Computed values

dissociation of adsorbed (CH3)2NNH2 into CH3N(CH2)NH2* and H* on Ir(111) bearing 1.9 hexafluoroacetylacetonate per nm², 1.61 nm² cell, hfac: hexafluoroacetylacetonate; r2SCAN+rVV10//rev-vdW-DF2 (remark: the same calculation in rev-vdW-DF2 missed its lab check on clean surfaces' barriers); forward activation barrier from the adsorbed reactant: 0.78 eV